At the TASK level, near-interfacial H_i defect in an a-ZrO2/a-Al2O3 stack (on the a-Al2O3 side, 0.3 Å from interface 2, bonds: 1 O at charge +1, 2 Zr at charge -1) (remark: one site in one model; its depth differs with its charge; the same calculation in HSE06 missed its lab check) shows a transition level above valence band of amorphous ZrO2 (+1/-1) of 3.11 eV.